Task: estimate the PBEsol result for the (110) facet of lithium aluminum telluride (LiAlTe₂) [I-42d] (film thickness 6.7 Å).
Answer: EA 3.83 eV

Q: What does r2SCAN give for a (001)-oriented Ta₂TiO₆ surface [P4₂/mnm] (film thickness 4.4 Å)?
A: The EA is 3.24 eV.

Q: What does LDA give for a (11-20)-oriented GaAl₃P₃As surface [P3m1] (film thickness 5.8 Å)?
A: The EA is 4.66 eV.

Task: estimate the HSEsol result for a sheet of CaCdI₄ [C2/m] (1 ML).
Answer: EA 3.85 eV

Q: What does r²SCAN+D3(BJ) give for a (110)-oriented ReO3-type calcium hexafluorozirconate surface (film thickness 12.0 Å)?
A: The EA is 2.80 eV.

Task: estimate the EV93 result for a sheet of titanium dichloride (TiCl₂) [C2/m] (2 layers thick).
Answer: EA 3.93 eV

Q: What does TM give for a (100)-oriented Li₂TlAsS₄ surface [I-42m] (film thickness 6.6 Å)?
A: The EA is 3.79 eV.

Q: What does PBEsol give for a (001) film of RhNbO₄ (slab thickness of about 13 Å, surface indexed in the ordered cell)?
A: The EA is 5.64 eV.

Task: estimate the HLE17 result for a sheet of CuC₃NH₄I.
Answer: EA 4.85 eV

Q: What does PBEsol give for a (010)-oriented Ba₂GeO₂Te₂ surface [P2₁/m] (film thickness 12.8 Å)?
A: The EA is 3.69 eV.

Q: What does r2SCAN give for a (010)-oriented Na₂CrF₄ surface [P2₁/c] (film thickness 4.7 Å)?
A: The EA is 1.28 eV.

Q: What does HSE06 give for a (110)-oriented SrCaSi surface [F-43m] (film thickness 12.9 Å)?
A: The EA is 2.67 eV.

Q: What does HSE06 give for a (100)-oriented NaAg₂Cl₃ surface [I4/mmm] (film thickness 3.9 Å)?
A: The EA is 3.15 eV.

Q: What does r²SCAN+SOC give for a (100)-oriented Zn₃S₂Te surface [Imm2] (film thickness 9.9 Å)?
A: The EA is 3.30 eV.

Task: estimate the HSE06 result for a (11-20)-oriented K₄MgCdSn₂ surface [P-6m2] (film thickness 5.2 Å).
Answer: EA 2.00 eV

Q: What does r2SCAN give for the (001) surface of Ra2GeO4 [I4/mmm] (13.3 Å film)?
A: The EA is 0.59 eV.